Computed values

HSE06+D3 run on MgPSe₃ (space group R3̄), ultrathin sheet, 1 layer finished: computed E_g (direct) = 3.086 eV, harmonic mean of the directional hole effective masses = 0.530 m_e